When NiCo₂Si₆ [#164] is calculated with GGA-PBE, the volume per atom is 12.9 Å^3/atom.

We ran r²SCAN on Zn₃MgHg₂Cd₂Se₈ [#8] and found that its hole effective mass (harmonic mean over directions) is 0.219 m_e.

When the (11-20) surface of Sn2GeSi [R3m] (4.2 Å film, hydrogen-capped) is calculated with GGA-PBEsol, the valence band maximum below the vacuum level is 4.98 eV.

We ran PET-OMat-S+D3(BJ) (machine-learned potential) on Sb₆STe₈ [#12] and found that its volume per atom is 30.8 Å^3/atom.

When the (11-20) surface of SnSi3 [P3m1] (4.0 Å film, hydrogen-capped) is calculated with GGA-PBE, the CBM depth below vacuum is 2.71 eV.

We ran GGA-PBEsol on Co₃V [#139] and found that its lattice parameter along the a axis is 3.485 Å, its c-axis lattice parameter is 7.043 Å, its density ρ is 8.842 g cm⁻³, its mean nearest-neighbour distance is 2.464 Å and its shortest interatomic contact is 2.464 Å.

When the neutral V_Si defect (next to 1 Si and 3 Sn) in Si₄Ge₃Sn [#156] (32-atom simulation cell, with respect to the elemental phases) is calculated with DFT-LDA (remark: doubtful: it includes the strain energy of another functional's geometry), the formation energy is 1.69 eV.

We ran revTPSS on a two-dimensional (2D) nanosheet of MoW₂S₄Se₂ and found that its CBM depth below vacuum is 3.79 eV.

When a sheet of AlGa2N3 [Fmm2] (3 layers) is calculated with r2SCAN+rVV10, the CBM depth below vacuum is 3.21 eV.

We ran PBE+D3(BJ) on Sn₃S₂Se₄ [#8] and found that its average layer spacing d_avg is 5.945 Å.

We ran GGA-PBE on Si₂GeO₆ [#21] and found that its mean separation ⟨d⟩ between germanium and its 4 closest neighbors is 1.744 Å.

We ran GGA-PBEsol on the (001) facet of GaMn [#198] (d_slab = 7.1 Å) and found that its net magnetization is 1.32 μB per atom.

We ran PBE+D3 on the (11-20) facet of AlTlPAs [#156] (d_slab = 8.2 Å) (remark: doubtful: it includes the strain energy of another functional's geometry) and found that its surface energy is 0.49 J m⁻².

When NbScLi₃NaN₄ [#6] is calculated with GGA-PBEsol, the volume per atom is 11.1 Å^3/atom.

We ran GGA-PBEsol on a (100)-oriented film of CoRh (~8 Å thick ({0001} of the parent hexagonal lattice), outermost Co replaced by Al) and found that its mean density of states in a window of roughly ±0.2 eV centred on EF is 1.124 states/eV per atom, its near-EF spin polarization is -25.75 % and its largest single-site spin moment (m_max) is 1.672 μ_B.

When a (001) film of NiFe (about 9 Å thick ({110} on the underlying cubic axes), with Cu for the outermost Fe) is calculated with r²SCAN, the work function φ is 4.45 eV.